Calculated properties

KRbLiVTe4 (I-4) by HSE06 => formation energy per atom -0.77 eV per atom
hcp Ag (P63/mmc) by GFN1-xTB (tight binding) (remark: without LO-TO splitting) => highest-frequency Γ mode without LO–TO splitting 160 1/cm